- subsurface C_i in NiAl(100) (Al termination), 1.5 C atoms/nm², most stable site up to 2.15 Å deep: RPBE on rescaled rev-vdW-DF2 geometries (remark: the same calculation in rev-vdW-DF2 missed its lab check on pure metals; a host atom moved far off its site; metastable, as a structure with a displaced host atom lies lower) energy relative to the adsorbed state C* 2.14 eV